Computed values

Formula, Space group, System, Method, Remark, γ_surf [J m⁻²]
Ni5Ga4Al, P4/mmm, "(110) surface, 8.2 Å film", MACE-MPA-0 (machine-learned potential), -, 1.06
Ag5Cu4, No. 42, "(010) face, 11.8 Å film", DFT (LDA), doubtful: it includes the strain energy of another functional's geometry, 1.57
Zn2GaNO2, No. 36, "(100) face, 4.8 Å film", hybrid DFT (HSE06), -, 0.88
Zr2TiZn3, No. 123, "(101) face, 12.2 Å film", r²SCAN+SOC, -, 2.07
CoNiCu3Al5, No. 99, "(110) face, 6.2 Å film", r²SCAN+rVV10, -, 1.69
Np2Pt2In, No. 127, "(100) face, 3.8 Å film", DFT-PBEsol, -, 1.59
LaIr2Ge2, No. 129, "(100) face, 6.4 Å film", hybrid DFT (HSE06), doubtful: it includes the strain energy of another functional's geometry, 1.46
Sc3AsTe, No. 11, "(100) face, 19.2 Å film", DFT (LDA), doubtful: it includes the strain energy of another functional's geometry, 1.15